Calculated properties

crystal  space group  case  functional  remark  surface formation energy [J/m²]
Sn2Se3  Pnma  (010) surface, 4.0 Å film  DFT (PBEsol)  -  0.19
Fe5Co4  I4/mmm, no. 139  (110)-oriented surface, 11.9 Å thick film  DFT (r2SCAN)  -  2.60
HfNi2Cu  I4/mmm  (100) surface, 5.6 Å film  DFT (PBEsol)  -  2.36
lead hafnate  C2/m, no. 12  (110)-oriented surface, 11.2 Å thick film  rev-vdW-DF2  doubtful: it includes the strain energy of another functional's geometry  0.80
La2WN4  Fddd, no. 70  (001)-oriented surface, 16.4 Å thick film  DFT (r2SCAN)  -  1.03
Ga2V2O7  C2/m, no. 12  (110)-oriented surface, 4.9 Å thick film  DFT (r2SCAN)  -  0.92
TaNiGe  Pnma, no. 62  (100)-oriented surface, 6.2 Å thick film  SevenNet-0 (machine-learned potential)  -  2.10
Mg4La2PtCu  Amm2, no. 38  (010)-oriented surface, 8.7 Å thick film  DFT (r2SCAN)  -  1.01
Cd2ZnS2Te  Imm2, no. 44  (010)-oriented surface, 4.2 Å thick film  hybrid DFT (HSE06)  -  0.26
Rb2KRhCl6  P-3m1, no. 164  (10-10)-oriented surface, 12.1 Å thick film  rev-vdW-DF2  -  0.17
W2NiB2  Immm, no. 71  (010)-oriented surface, 6.8 Å thick film  DFT (PBEsol)  -  3.48
LaYAgCu  P4mm, no. 99  (110)-oriented surface, 7.5 Å thick film  SevenNet-l3i5 (machine-learned potential)  -  0.60